DFT results

Task: estimate the r²SCAN+rVV10 result for Ba₃Ge₄As₆ in P2₁/m.
Answer: distance between the nearest germanium and arsenic atoms 2.42 Å and distance between the nearest barium and arsenic atoms 3.20 Å

Q: What does r2SCAN give for Ag2Zn3Al3 in R32?
A: The distance between the nearest zinc and aluminum atoms is 2.51 Å and the distance between the nearest silver and aluminum atoms is 2.80 Å.

Q: What does r²SCAN+rVV10 give for Rb4Y3UTe8 in R-3m?
A: The distance between the nearest yttrium and tellurium atoms is 3.11 Å, the distance between the nearest uranium and tellurium atoms is 3.17 Å and the distance between the nearest rubidium and tellurium atoms is 3.58 Å.

Q: What does r2SCAN give for Ga₈Mg₃La₃ in Immm?
A: The minimum Ga–Ga interatomic distance is 2.61 Å, the distance between the nearest magnesium and gallium atoms is 2.73 Å and the distance between the nearest lanthanum and gallium atoms is 3.18 Å.

Task: estimate the r2SCAN result for InPd₈Se₂ in Cm.
Answer: distance between the nearest palladium and selenium atoms 2.52 Å and distance between the nearest palladium and indium atoms 2.70 Å

Task: estimate the r²SCAN+rVV10 result for C28H34N4 in P-1.
Answer: distance between the nearest carbon and hydrogen atoms 1.08 Å, distance between the nearest carbon and nitrogen atoms 1.32 Å and minimum C–C interatomic distance 1.37 Å

Q: What does r2SCAN give for BiIn₂Pd₈ in P4/mmm?
A: The distance between the nearest palladium and bismuth atoms is 2.76 Å, the distance between the nearest palladium and indium atoms is 2.82 Å and the minimum Pd–Pd interatomic distance is 2.82 Å.

Q: What does r2SCAN give for SnAu₂Sr in P6₃/mmc?
A: The distance between the nearest gold and tin atoms is 2.84 Å and the distance between the nearest strontium and gold atoms is 3.27 Å.

Q: What does r²SCAN+U give for CrMnLi₂O₄ in C2/c?
A: The distance between the nearest manganese and oxygen atoms is 1.91 Å, the distance between the nearest chromium and oxygen atoms is 1.99 Å and the distance between the nearest lithium and oxygen atoms is 2.05 Å.

Task: estimate the r²SCAN+U result for CrV2O6 in C2/m.
Answer: distance between the nearest vanadium and oxygen atoms 1.72 Å and distance between the nearest chromium and oxygen atoms 1.96 Å

Task: estimate the r²SCAN+rVV10 result for C₂₂H₁₉CuN₃O₅S in P1.
Answer: distance between the nearest hydrogen and oxygen atoms 1.00 Å, distance between the nearest hydrogen and carbon atoms 1.08 Å, distance between the nearest carbon and oxygen atoms 1.24 Å, distance between the nearest nitrogen and carbon atoms 1.32 Å, minimum C–C interatomic distance 1.36 Å and distance between the nearest oxygen and sulfur atoms 1.45 Å

Task: estimate the r2SCAN result for Pt₅MnSc₆ in Immm.
Answer: distance between the nearest scandium and platinum atoms 2.71 Å and distance between the nearest scandium and manganese atoms 2.90 Å

Q: What does r2SCAN give for Ti11Fe4Zn9 in Cmmm?
A: The distance between the nearest titanium and iron atoms is 2.38 Å, the distance between the nearest iron and zinc atoms is 2.62 Å, the minimum Zn–Zn interatomic distance is 2.62 Å and the distance between the nearest titanium and zinc atoms is 2.69 Å.

Task: estimate the r2SCAN result for Al₂TaTi₃C₂ in P3m1.
Answer: distance between the nearest titanium and carbon atoms 2.10 Å, distance between the nearest tantalum and carbon atoms 2.18 Å and distance between the nearest titanium and aluminum atoms 2.86 Å

Q: What does r2SCAN give for InCuRhTi in F-43m?
A: The distance between the nearest rhodium and indium atoms is 2.71 Å, the distance between the nearest titanium and copper atoms is 2.71 Å and the distance between the nearest titanium and rhodium atoms is 2.71 Å.

Task: estimate the r²SCAN+rVV10 result for MgCaTl₂Cl₆ in C2/m.
Answer: distance between the nearest magnesium and chlorine atoms 2.48 Å, distance between the nearest calcium and chlorine atoms 2.68 Å and distance between the nearest thallium and chlorine atoms 3.20 Å

Task: estimate the r2SCAN result for Ba4GeP in P4/mmm.
Answer: distance between the nearest barium and phosphorus atoms 3.37 Å and distance between the nearest barium and germanium atoms 3.43 Å

Q: What does r²SCAN+rVV10 give for TlBa₆Sb₂I₃ in C2/m?
A: The distance between the nearest barium and antimony atoms is 3.42 Å, the distance between the nearest barium and thallium atoms is 3.45 Å and the distance between the nearest barium and iodine atoms is 3.63 Å.

Task: estimate the r2SCAN result for Rb2KTcO4 in I-4.
Answer: distance between the nearest technetium and oxygen atoms 1.81 Å, distance between the nearest potassium and oxygen atoms 2.63 Å and distance between the nearest rubidium and oxygen atoms 2.79 Å

Task: estimate the r2SCAN result for Y2In3Ge in Pmm2.
Answer: distance between the nearest indium and germanium atoms 2.64 Å, minimum In–In interatomic distance 2.75 Å, distance between the nearest yttrium and germanium atoms 3.13 Å and distance between the nearest yttrium and indium atoms 3.17 Å

Q: What does r²SCAN+U give for ZnFeGe2O6 in C2/c?
A: The distance between the nearest germanium and oxygen atoms is 1.72 Å, the distance between the nearest zinc and oxygen atoms is 1.98 Å and the distance between the nearest iron and oxygen atoms is 2.10 Å.

Q: What does r2SCAN give for Ca2Cu5Ga5 in Pmmm?
A: The distance between the nearest copper and gallium atoms is 2.48 Å, the minimum Ga–Ga interatomic distance is 2.65 Å and the distance between the nearest calcium and gallium atoms is 2.93 Å.

Q: What does r2SCAN give for Zn₅FeTi₆ in Immm?
A: The distance between the nearest titanium and iron atoms is 2.59 Å and the distance between the nearest titanium and zinc atoms is 2.65 Å.

Q: What does r2SCAN give for Sc4BiPSe2 in P2/m?
A: The distance between the nearest scandium and phosphorus atoms is 2.65 Å, the distance between the nearest scandium and selenium atoms is 2.71 Å and the distance between the nearest scandium and bismuth atoms is 2.87 Å.

Task: estimate the r2SCAN result for IrLiRb₂H₆ in P-3m1.
Answer: distance between the nearest iridium and hydrogen atoms 1.68 Å, distance between the nearest lithium and hydrogen atoms 2.03 Å and distance between the nearest rubidium and hydrogen atoms 2.98 Å

Task: estimate the r²SCAN+rVV10 result for ordered Sn₀.₂Ge₀.₈Te in Immm.
Answer: distance between the nearest germanium and tellurium atoms 2.94 Å and distance between the nearest tin and tellurium atoms 3.01 Å

Task: estimate the r²SCAN+rVV10 result for GaBiSe₃ in P2₁/m.
Answer: distance between the nearest gallium and selenium atoms 2.32 Å and distance between the nearest bismuth and selenium atoms 2.82 Å

Q: What does r2SCAN give for Ir₂RuV in P4/mmm?
A: The distance between the nearest ruthenium and iridium atoms is 2.68 Å and the distance between the nearest vanadium and iridium atoms is 2.68 Å.

Task: estimate the r²SCAN+U result for PuRbF₅ in P-1.
Answer: distance between the nearest plutonium and fluorine atoms 2.15 Å and distance between the nearest rubidium and fluorine atoms 2.82 Å

Task: estimate the r²SCAN+U result for NpTl₃Br₆ in P2₁/c.
Answer: distance between the nearest neptunium and bromine atoms 2.91 Å and distance between the nearest thallium and bromine atoms 3.27 Å

Task: estimate the r2SCAN result for Pa₂O₄F in R-3m.
Answer: distance between the nearest protactinium and oxygen atoms 2.27 Å and distance between the nearest protactinium and fluorine atoms 2.30 Å

Q: What does r²SCAN+U+rVV10 give for CrH₂F₂ in C2/m?
A: The minimum H–H interatomic distance is 0.75 Å and the distance between the nearest chromium and fluorine atoms is 1.99 Å.